Computed values

Calculations on VW4Ir5 (P4/mmm) with DFT-r2SCAN yield a principal component of the electric field gradient at the vanadium site of 1.48 ×10²¹ V/m², an EFG asymmetry parameter η at the V site of 0.34, a magnitude of the V quadrupole coupling constant of 1.86 MHz and a highest nuclear quadrupole resonance frequency of vanadium of 0.394 MHz. With DFT-r2SCAN, we obtain for Cu2AlGeS4 (I-42m) a principal component of the electric field gradient at the copper site of -1.26 ×10²¹ V/m², an EFG asymmetry parameter η at the Cu site of 0.00, a magnitude of the Cu quadrupole coupling constant of 6.72 MHz, a highest nuclear quadrupole resonance frequency of copper of 3.36 MHz, a principal component of the electric field gradient at the aluminum site of -0.40 ×10²¹ V/m² and an EFG asymmetry parameter η at the Al site of 0.00. With r2SCAN+rVV10, we obtain for GeSbS (C2/m) a principal component of the electric field gradient at the germanium site of 5.50 ×10²¹ V/m², an EFG asymmetry parameter η at the Ge site of 0.43, a magnitude of the Ge quadrupole coupling constant of 26.1 MHz, a highest nuclear quadrupole resonance frequency of germanium of 4.28 MHz, a principal component of the electric field gradient at the antimony site of -19.1 ×10²¹ V/m² and an EFG asymmetry parameter η at the Sb site of 0.36. With DFT-r2SCAN, we obtain for HfZrNiP (P2_1/m) a principal component of the electric field gradient at the phosphorus site of 0.82 ×10²¹ V/m² and an EFG asymmetry parameter η at the P site of 0.26. Calculations on CaPd(CO3)2 (R-3) with DFT-r2SCAN yield a principal component of the electric field gradient at the calcium site of -1.72 ×10²¹ V/m², an EFG asymmetry parameter η at the Ca site of 0.00, a magnitude of the Ca quadrupole coupling constant of 1.70 MHz, a highest nuclear quadrupole resonance frequency of calcium of 0.365 MHz, a principal component of the electric field gradient at the carbon site of 2.88 ×10²¹ V/m² and an EFG asymmetry parameter η at the C site of 0.00. Calculations on MnNbS5 (P2_1/m) with r2SCAN+rVV10 yield a principal component of the electric field gradient at the manganese site of 0.68 ×10²¹ V/m², an EFG asymmetry parameter η at the Mn site of 0.69, a magnitude of the Mn quadrupole coupling constant of 5.40 MHz, a highest nuclear quadrupole resonance frequency of manganese of 1.50 MHz, a principal component of the electric field gradient at the niobium site of -2.41 ×10²¹ V/m² and an EFG asymmetry parameter η at the Nb site of 0.30. Calculations on MgAgGa (I4mm) with DFT-r2SCAN yield a principal component of the electric field gradient at the gallium site of -4.71 ×10²¹ V/m², an EFG asymmetry parameter η at the Ga site of 0.00, a magnitude of the Ga quadrupole coupling constant of 19.5 MHz and a highest nuclear quadrupole resonance frequency of gallium of 9.75 MHz. Calculations on Au3ZnGa2 (Pmmn) with DFT-r2SCAN yield a principal component of the electric field gradient at the zinc site of -5.57 ×10²¹ V/m², an EFG asymmetry parameter η at the Zn site of 0.03, a magnitude of the Zn quadrupole coupling constant of 16.4 MHz, a highest nuclear quadrupole resonance frequency of zinc of 4.93 MHz, a principal component of the electric field gradient at the gallium site of -8.23 ×10²¹ V/m² and an EFG asymmetry parameter η at the Ga site of 0.03. With DFT-r2SCAN, we obtain for Sr2Mg3Au2 (C2/m) a principal component of the electric field gradient at the strontium site of -4.64 ×10²¹ V/m², an EFG asymmetry parameter η at the Sr site of 0.69, a magnitude of the Sr quadrupole coupling constant of 34.2 MHz and a highest nuclear quadrupole resonance frequency of strontium of 5.48 MHz. Calculations on C13H16Cl3NO7 (P-1) with r2SCAN+rVV10 yield a principal component of the electric field gradient at the nitrogen site of -7.16 ×10²¹ V/m², an EFG asymmetry parameter η at the N site of 0.37, a magnitude of the N quadrupole coupling constant of 3.54 MHz and a highest nuclear quadrupole resonance frequency of nitrogen of 2.98 MHz. With DFT-r2SCAN, we obtain for EuMg2Si2 (I4/mmm) a principal component of the electric field gradient at the europium site of 4.31 ×10²¹ V/m², an EFG asymmetry parameter η at the Eu site of 0.00, a magnitude of the Eu quadrupole coupling constant of 94.1 MHz, a highest nuclear quadrupole resonance frequency of europium of 28.2 MHz, a principal component of the electric field gradient at the magnesium site of -0.56 ×10²¹ V/m² and an EFG asymmetry parameter η at the Mg site of 0.00. With r2SCAN+rVV10, we obtain for KPbP (P63mc) a principal component of the electric field gradient at the potassium site of -0.57 ×10²¹ V/m², an EFG asymmetry parameter η at the K site of 0.00, a magnitude of the K quadrupole coupling constant of 0.828 MHz, a highest nuclear quadrupole resonance frequency of potassium of 0.414 MHz, a principal component of the electric field gradient at the lead site of -27.4 ×10²¹ V/m² and an EFG asymmetry parameter η at the Pb site of 0.00.